r2SCAN-D4//ωB97X-D3(BJ) run on dissociative ionization of gaseous SiCl₂(NH₃) into SiCl(NH₃) + Cl⁺ + 2 e⁻ by electron impact (remark: not checked against measurements) finished: thermochemical threshold energy at 0 K = 17.42 eV
r2SCAN on HSE06 geometries run on monoclinic hafnium(IV) oxide (P2₁/c), Y at the Hf position next to an O vacancy defect, charge 0, spin 1/2, on the O site with 3 Hf at a mean 2.08 Å, about C1 symmetry, nucleus: O with 3 Hf at 2.05 to 2.11 Å, 2.11 Å from the atom with the most spin finished: net spin on the atom (in its Voronoi cell) = 0.050 electrons